Computed values

formula & symmetry & method & calculated bandgap [eV] & expt. \\
\hline
rock-salt ZnO & Fm-3m & GW (G0W0 from r2SCAN) & 3.27 & ZnO (P63mc): band gap = 3.2 eV (300 K) \\
Ba8AuIn2 & C2/m & r²SCAN & 0.00 & - \\
RbTl2U3S8 & R3m & HSE & 1.40 & - \\
Ag2RuBr6 & R-3 & HSE & 0.54 & - \\